Formula  Space group  System  Functional  Stiffness of the softest long-wavelength acoustic wave (at 10% tensile strain) [GPa]  Stiffness of the softest long-wavelength acoustic wave (at 12.5% tensile strain) [GPa]
tetragonal iridium dioxide (IrO2)  P42/mnm, #136  rutile-type structure, in tension along [110], other stresses relaxed  r2SCAN  28.2  26.6